Simulation summary

With r2SCAN+rVV10, we obtain for the band of the C-H stretch of CH2 bonded to C and N (mixed with the symmetric C-H stretch of CH3 bonded to N; the lower in wavenumber of 2 such; 2 modes per cell) at the reacting site after the step Hf(NEtMe)4 → Hf(NEtMe)3* + NEtMe* on bare buckled-dimer Si(100)-p(2×2) surface (A_cell = 1.2 nm²) (remark: the product may have lower forms) a d_avg of the bonds involved in the stretching mode of 1.105 Å, a bond-parallel Cartesian force constant k∥ between the two bonded atoms of 26.4 eV/Å² and a participation of the named motion in the band of 77 %.
Calculations on the band of the antisymmetric N-H stretch of weakly hydrogen-bonded NH2 bonded to Hf and Si (one mode per cell) at the reacting site after the step N-HfCl3* + NH3 → N-HfCl2(NH2)* + HCl (earlier: HfCl4 binds at N-H and loses Cl as HCl) on β-Si3N4(0001) with 6.0 NH2/nm² and 6.0 NH/nm² (A_cell = 1.5 nm²) with r2SCAN+rVV10 (remark: the product may have lower forms) yield a d_avg of the bonds involved in the stretching mode of 1.012 Å, a bond-parallel Cartesian force constant k∥ between the two bonded atoms of 41.6 eV/Å² and a H···N hydrogen-bond length of 2.37 Å.
Calculations on the band of the O-H stretch of hydrogen-bonded OH bonded to Si (the higher in wavenumber of 2 such; one mode per cell) at the reacting site after the step O-H* + SiH3(NiPr2) → O-SiH3* + HNiPr2 on OH-terminated amorphous SiO2 (4.1 OH nm⁻²) (A_cell = 1.5 nm²) with PBEsol (remark: one small patch, and a learned potential made the glass; the product may have lower forms) yield a d_avg of the bonds involved in the stretching mode of 0.993 Å.
Calculations on the band of the O-H stretch of OH bonded to Hf (3 modes per cell) on hydroxylated (-111) face of monoclinic-phase HfO2 with singly coordinated OH at 2.3 nm⁻² and bridging OH at 2.3 nm⁻² (A_cell = 1.3 nm²) with PBEsol yield a d_avg of the bonds involved in the stretching mode of 0.972 Å.
With PBEsol, we obtain for the band of the Ga-H stretch of GaH bonded to three N (one mode per cell) at the reacting site before the step H* + H* → H2(g) (at two bonded surface atoms (Ga-H and N-H)) on otherwise clean GaN(10-10) (A_cell = 1.3 nm²) a d_avg of the bonds involved in the stretching mode of 1.552 Å.
Calculations on the band of the Ge-H stretch of GeH3 bonded to Si (one mode per cell) at the reacting site after the step GeH4(g) → GeH3* + H* (at the two atoms of one dimer (bare Si and bare Si)) on clean Si0.25Ge0.75(001)-2×1 (2.5 nm² cell) with r2SCAN+rVV10 (remark: the product may have lower forms) yield a d_avg of the bonds involved in the stretching mode of 1.530 Å and a bond-parallel Cartesian force constant k∥ between the two bonded atoms of 15.6 eV/Å².
Calculations on the band of the antisymmetric C-H stretch of CH3 bonded to O (5 modes per cell) at the reacting site after the step O-H* + Hf(OMe)4 → O-Hf(OMe)3* + MeOH on surface-hydroxylated α-Al2O3(0001) with bridge-bonded OH at an areal density of 15.3 nm⁻² (A_cell = 1.4 nm²) with r2SCAN+rVV10 (remark: the product may have lower forms) yield a d_avg of the bonds involved in the stretching mode of 1.098 Å and a bond-parallel Cartesian force constant k∥ between the two bonded atoms of 28.1 eV/Å².
Calculations on the band of the Hf-O stretch of OH bonded to Hf and In (mixed with the In-O stretch of OH bonded to Hf and In; skeletal bend at In bonded to six O; one mode per cell) at the reacting site after the step O-H* + HfCl4 → O-HfCl3* + HCl on hydroxylated bixbyite In2O3(111) surface with 3.4 bridging OH/nm² (A_cell = 1.8 nm²) with rev-vdW-DF2 (remark: the product may have lower forms) yield a d_avg of the bonds involved in the stretching mode of 2.143 Å.
With r2SCAN+rVV10, we obtain for the band of the S-C stretch of CH2 bonded to C and S (mixed with the skeletal bend at CH2 bonded to C and S; one mode per cell) at the reacting site after the step EtSH → SEt* + H* (EtSH dissociates at a bond to H) on bare Co(0001) surface (A_cell = 0.8 nm²) (remark: the product may have lower forms) a d_avg of the bonds involved in the stretching mode of 1.850 Å, a bond-parallel Cartesian force constant k∥ between the two bonded atoms of 7.3 eV/Å² and a participation of the named motion in the band of 50 %.
With rev-vdW-DF2, we obtain for the band of the antisymmetric C-H stretch of CH3 bonded to N (mixed with the C-H stretch of CH3 bonded to N; the lower in wavenumber of 2 such; 5 modes per cell) at the reacting site after the step N-H* + Hf(NMe2)4 → N-Hf(NMe2)3* + HNMe2 on NH2/H-terminated AlN(10-10) (one NH2 on each surface Al, one H on each surface N) (A_cell = 0.9 nm²) (remark: the product may have lower forms) a d_avg of the bonds involved in the stretching mode of 1.114 Å.
With PBEsol, we obtain for the band of the C-H stretch of CH3 bonded to N (the 4th highest in wavenumber of 5 such; 2 modes per cell) at the reacting site after the step Hf(NMe2)4 → Hf(NMe2)3* + NMe2* on bare Ru(0001) surface (A_cell = 1.0 nm²) (remark: the product may have lower forms) a d_avg of the bonds involved in the stretching mode of 1.127 Å.
With rev-vdW-DF2, we obtain for the band of the O-H stretch of OH bonded to Ge (the lower in wavenumber of 2 such; one mode per cell) at the reacting site after the step O-H* + HfCl4 → O-HfCl3* + HCl on Ge(100)-(2×1), with one OH and one H on each dimer, and every OH on the same side of the row (1.3 nm² cell) (remark: the product may have lower forms) a d_avg of the bonds involved in the stretching mode of 0.983 Å.